Calculated properties

r²SCAN+rVV10 predicts that tetragonal HfO2 (100)/hexagonal CrSi2 (10-10) has a shortest distance across of 1.76 Å.
r²SCAN+rVV10 with HSE06 band edges gives hexagonal Ba4Ta2O9 (10-10) grown on cubic CsCl (110) a valence offset (film less substrate) of 2.24 eV and a conduction offset (film less substrate) of 1.25 eV.
r²SCAN+rVV10 gives monoclinic InTaO4 (010)/rhombohedral Bi2Se3 (0001) a work of separation of 0.36 J/m², a shortest distance across of 2.96 Å and an interface dipole of 0.37 eV.
DFT-r2SCAN predicts that Bi in place of Ge at the interface of NiGe(001) on Ge(001) (1.03×10¹⁴ per cm²) (remark: the contact is strongly strained; the reference site may not be converged; an idealized interface; this method failed its lab check) has a segregation energy (from the interior of Ge) of -1.44 eV, a segregation energy (from the interior of NiGe) of -1.37 eV and a partition energy (inside NiGe less inside Ge) of -0.07 eV.
r²SCAN+rVV10 gives monoclinic Cu2SiSe3 (010)/trigonal SrMg2Sb2 (0001) a work of separation of 0.75 J/m², a shortest distance across of 2.51 Å and an interface dipole of 1.41 eV.
r²SCAN+rVV10 predicts that rhombohedral Al2O3 (0001)/pyrite-type RuTe2 (111) has a work of separation of 0.66 J/m², a shortest distance across of 2.72 Å and an interface dipole of 0.52 eV.
r²SCAN+rVV10 with dielectric-dependent hybrid r²SCAN band edges predicts that zinc-blende AlSb (110) grown on tetragonal AgInSe2 (110), fit 2 (remark: not checked against measurements) has a valence offset (film less substrate) of 0.87 eV and a conduction offset (film less substrate) of 1.50 eV.
HSE06 + spin-orbit coupling gives the AlSb/In0.75Al0.25As0.75Sb0.25 heterojunction grown on GaSb(110) an electron barrier from the first layer into the second of -1.039 eV, a hole barrier from the first layer into the second of 0.121 eV, a calculated first layer's gap of 1.433 eV and a calculated second layer's gap of 0.515 eV.